Simulation summary

Hf1 O4 Zr1 [Pc], H_{i} defect, atomically ordered alloy, global-minimum geometry for each charge state q by HSE06 (remark: not checked against measurements) => V_rel (q = -1, E_F = VBM) 2.8 Å³, relaxation volume ΔV_rel of the -1 charge state, Fermi energy at the conduction band edge 1.1 Å³, change in formation energy per unit tensile biaxial strain in the (001) plane for charge state -1 with the Fermi level at the valence band maximum -19 meV/%, dE_f/dε (uniaxial stress ∥ [100], tensile ε > 0, q = -1, E_F = E_VBM) 44 meV/%
a-Ga-Zn-O (Ga:Zn = 1:5) containing an H_i defect, 150-atom model no. 7 by HSE06 (relaxed in HSE06) + transition-state theory with r²SCAN prefactors (remark: a learned potential made the glass; the activation energy is too high, to judge by measurements) => activation energy E_a for diffusion of the defect with charge +1 between 100 and 400 °C 1.35 eV, log10 of the diffusion pre-exponential factor D_0 in cm²/s, charge state +1, 100 to 400 °C -1.0
(001) slab in vacuum with 7 cation layers cleaved from bulk α-PbO2-type SnO2 (space group Pbcn), indexing cell: 4.7 × 5.7 × 5.2 Å, adsorbates: none by r²SCAN+rVV10 (remark: the same calculation in HSE06 missed its lab check; the k-mesh can miss a band edge) => bulk-referenced ionization potential (average of the two surfaces) 8.40 eV
intermediate in the aqueous oxidation of the Si-H bond of Si(OSiH3)3-H (a cluster model of silicon's native oxide) by peracetic acid, 3 further explicit waters, etchant at 1 mol/L, multistep oxidation; at this point: adduct by B3LYP-D4/C-PCM => Si(central)–H(leaving) bond length 1.487 Å
added Ru atom in a-HfO2, in charge state +2, mean value across supercells by HSE06 on r²SCAN geometries (remark: not checked against measurements; a learned potential made the glass; a lower path may be missing; a saddle is unconfirmed; an electronic state is unsure) => barrier for 10 Å migration out of its deepest site 3.54 eV
pristine (110) facet of Ta, ordered monolayer of the carboxylic acid C13H26O2 (R-COOH → RCOO* + ½ H2, R = dodecyl), surface density 3.72 molecules per nm², 2 in each cell by optB88-vdW on rev-vdW-DF2 geometries (remark: not checked against measurements; noisy by about 0.05 eV) => work function of the surface without the monolayer 4.99 eV
acac_ad + NH3_ad → Hacac_ad + NH2_ad on the (0001) surface of Ru, Hacac: acetylacetone (enol), acac: acetylacetonate by harmonic transition-state theory on rev-vdW-DF2 (remark: this method missed its lab check on barriers; a lower minimum lies just before the saddle) => log10 of the forward rate constant in site⁻¹ s⁻¹ at 200 °C and unit coverages 1.7, log10 of the forward rate constant in site⁻¹ s⁻¹ at 300 °C and unit coverages 3.4, log10 of the forward rate constant in site⁻¹ s⁻¹ at 400 °C and unit coverages 4.7
AlEt3 adsorbed on amorphous Al2O3 with 7.2 F per nm², coverage 0.90 × 10¹⁴ cm⁻², molecular state by r²SCAN+rVV10 (remark: partly dissociated, with a bond stretched by over 18%; one small patch, and a learned potential made the glass; the surface is metastable, as it has a lower form; a bond of the surface opens) => q_ads (Bader, net) 0.14 e, ΔE_vac on adsorption -0.83 eV